Calculations on Mg2TeS in Cm with RPA@r2SCAN (remark: doubtful: it includes the strain energy of another functional's geometry) yield an energy relative to the composition-weighted average of MgTe and MgS in their R3̄m forms of 62.87 meV atom⁻¹.